Calculated properties

Calculations on Hf<sub>3</sub>CP<sub>2</sub> [Immm] with PBEsol yield a ΔE<sub>f</sub> of -1.12 eV per atom.
With r2SCAN, we obtain for ordered Ge<sub>0.5</sub>Si<sub>0.5</sub>O<sub>2</sub> [C222<sub>1</sub>] a ΔE<sub>f</sub> of -2.40 eV per atom.
With r2SCAN, we obtain for Zr<sub>2</sub>AgZn [Pmm2] a ΔE<sub>f</sub> of -0.12 eV per atom.
Calculations on Ag2ZnSnS4 [Pc] with r2SCAN+SOC yield a ΔE<sub>f</sub> of -0.51 eV per atom.
Calculations on strontium aluminum niobate (Sr<sub>2</sub>AlNbO<sub>6</sub>) [Fm-3m] with r2SCAN yield a ΔE<sub>f</sub> of -3.35 eV per atom.
Calculations on Hg<sub>5</sub>Zn<sub>2</sub>Te<sub>7</sub> [I-4m2] with PBEsol yield a ΔE<sub>f</sub> of -0.21 eV per atom.
With PET-OMat-S (machine-learned potential), we obtain for CsKH<sub>2</sub>S<sub>2</sub> [Pm] a ΔE<sub>f</sub> of -0.79 eV per atom.
With LDA, we obtain for Ga4AlP2Bi3 [R3m] a ΔE<sub>f</sub> of -0.08 eV per atom.